According to r2SCAN+rVV10, an N atom (bonded to H, and to 3 Mo of the surface) of intact adsorbed NH on uncovered (110) face of molybdenum (adsorption density 0.89 nm⁻²) has a N–H bond length of 1.02 Å, a distance from N to the nearest surface Mo atom of 2.08 Å, a length of the longest bond from nitrogen to surface molybdenum of 2.12 Å and a Δz above the uppermost heavy atom of the adsorbate-free surface of 1.3 Å.
According to r2SCAN+rVV10, an N atom (bonded to 3 H, and to Ta of the surface) of intact adsorbed NH3 on clean c-TaN(100) with a distorted structure (adsorption density 0.65 nm⁻²) (remark: the thin slab distorts; the surface is metastable, as it has a lower form) has a N–H bond length of 1.02 Å, a N–Ta(surf) bond length of 2.27 Å and a Δz above the uppermost heavy atom of the adsorbate-free surface of 1.6 Å.
According to r2SCAN+rVV10, a surface N atom (bonded to H, and to C of the adsorbate; 2.0 Å above the adsorbate-free surface's top heavy atom) beside reacted CO (turned into CH2NO (with NH2 from the slab, on Si)) on NH₂-functionalized α-cristobalite SiO₂(101) (4.9 groups/nm²) (adsorption density 0.61 nm⁻²) (remark: one of several forms of this termination; the surface is metastable, as it has a lower form; other products may be lower) has a N–H bond length of 1.02 Å and a surface–adsorbate N–C bond length of 1.26 Å.
According to r2SCAN+rVV10, an N atom (in Cl3H3N2W; bonded to 2 H and N; accepting an H bond from N, donating an H bond to Cl) of the adsorbed product of the step N-WCl4* + N2H4 → N-WCl3(NHNH2)* + HCl (earlier: WCl5 binds at N-H and loses Cl as HCl) on β-Si₃N₄(0001) (6.0 NH₂/nm², 6.0 NH/nm²) (adsorption density 0.67 nm⁻²) (remark: the product may have lower forms) has a N–H bond length of 1.02 Å, a N-N bond distance of 1.43 Å, an acceptor···H separation in the H bond accepted from N–H of 2.11 Å, a H···Cl distance as donor D in D–H···Cl of 2.39 Å and a Δz above the uppermost heavy atom of the adsorbate-free surface of 2.6 Å.
At the r2SCAN+rVV10 level, an N atom (bonded to H and 2 Si, and to Hf of the surface) of intact adsorbed SiMe3(NHSiMe3) on F/a-HfO₂ at 6.7 F atoms nm⁻² (adsorption density 0.84 nm⁻²) (remark: one small patch, and a learned potential made the glass; the surface is metastable, as it has a lower form) shows a N–H bond length of 1.03 Å, a shortest N–Si bond of 1.81 Å, a longest N-Si bond distance of 1.83 Å, a N–Hf(surf) bond length of 2.42 Å and a Δz above the uppermost heavy atom of the adsorbate-free surface of -0.2 Å.